DFT results

GeP2 (Pa-3) was studied in SCAN (remark: doubtful: it includes the strain energy of another functional's geometry), where its E_f equals 0.08 eV atom⁻¹.
Within DFT-HSE06, CuAgZnBr4 (P222) is found to have an E_f of -0.79 eV atom⁻¹.
Nb2TiSnS4Se4 (C2/m) was studied in rMS-RPBEl (remark: doubtful: it includes the strain energy of another functional's geometry), where its E_f equals -0.72 eV atom⁻¹.
CaVGe3 (P6_3/mmc) was studied in GAM (remark: doubtful: it includes the strain energy of another functional's geometry), where its E_f equals -0.06 eV atom⁻¹.
WMo3S3Te5 (Pm) was studied in SCAN+rVV10 (remark: doubtful: it includes the strain energy of another functional's geometry), where its E_f equals -0.46 eV atom⁻¹.
Hf5N4 (I4/m) was studied in BEEF-vdW (remark: doubtful: it includes the strain energy of another functional's geometry), where its E_f equals -1.51 eV atom⁻¹.
HgAlGaTe2Se2 (P1) was studied in DFT-HSE06, where its E_f equals -0.58 eV atom⁻¹.
Zr2CoSi (Pmc2_1) was studied in DFT-HSE06 (remark: doubtful: it includes the strain energy of another functional's geometry), where its E_f equals -0.53 eV atom⁻¹.
Within r²SCAN+SOC, SrHfPt (P4/nmm) (remark: doubtful: it includes the strain energy of another functional's geometry) is found to have an E_f of -0.80 eV atom⁻¹.
Cu3Ga3S2O4 (P-1) was studied in DFT-PBEsol, where its E_f equals -0.98 eV atom⁻¹.
Within DFT-PBEsol, ordered Ta2.5Nb1.5N3 (C2/m) is found to have an E_f of -1.13 eV atom⁻¹.
Ir4CuPd3 (C222) was studied in DFT-HSE06, where its E_f equals 0.13 eV atom⁻¹.
Ru2AlSi (P4/mmm) was studied in DFT-PBEsol, where its E_f equals -0.75 eV atom⁻¹.
Within MACE-MPA-0 (machine-learned potential), LiRuO3 (C2/m) is found to have an E_f of -1.36 eV atom⁻¹.
Ti5WMn4 (P4/mmm) was studied in MACE-MPA-0 (machine-learned potential), where its E_f equals -0.20 eV atom⁻¹.
SrMgAg5 (I-4m2) was studied in r²SCAN+SOC (remark: doubtful: it includes the strain energy of another functional's geometry), where its E_f equals -0.20 eV atom⁻¹.
CsRb3Gd4Se8 (R-3m) was studied in DFT-r2SCAN, where its E_f equals -2.00 eV atom⁻¹.
Cr3Ni12Zn (P4/mmm) was studied in r²SCAN+rVV10, where its E_f equals -0.01 eV atom⁻¹.
Sr2Pd6CuAg3 (P-6m2) was studied in DFT-PBEsol, where its E_f equals -0.32 eV atom⁻¹.
BaLaSi2 (Cmcm) was studied in DFT-PBEsol, where its E_f equals -0.65 eV atom⁻¹.
Sc3Hf4Zr4 (Immm) was studied in PET-OMat-S (machine-learned potential), where its E_f equals 0.05 eV atom⁻¹.
Ca2RhAl (R3m) was studied in DFT-PBEsol, where its E_f equals -0.43 eV atom⁻¹.
YRhPO (P4/nmm) was studied in r²SCAN+rVV10 (remark: doubtful: it includes the strain energy of another functional's geometry), where its E_f equals -2.30 eV atom⁻¹.
Within DFT-r2SCAN, Ta3TiV4Si4 (I4mm) is found to have an E_f of -0.66 eV atom⁻¹.
NbRh (P2/m) was studied in DFT-r2SCAN, where its E_f equals -0.44 eV atom⁻¹.
Within WC, CuAuAl2Se4 (I-4) (remark: doubtful: it includes the strain energy of another functional's geometry) is found to have an E_f of -0.53 eV atom⁻¹.
Within DFT (LDA), WReS2Se2 (Cm) is found to have an E_f of -0.58 eV atom⁻¹.
Hf3ZrIn3 (P6_3/m) was studied in MACE-MPA-0 (machine-learned potential), where its E_f equals -0.12 eV atom⁻¹.
Within DFT-r2SCAN, Ti5Mn4Fe (P4/mmm) (remark: doubtful) is found to have an E_f of -0.16 eV atom⁻¹.
Within MACE-MPA-0 (machine-learned potential), Lu4Zr3O12 (P1) is found to have an E_f of -3.72 eV atom⁻¹.
Within PET-MAD-S 1.6 (machine-learned potential), Ta4GaSe4S4 (F-43m) is found to have an E_f of -1.05 eV atom⁻¹.
LaIr2Ge (I4_1/amd) was studied in DFT-r2SCAN, where its E_f equals -0.87 eV atom⁻¹.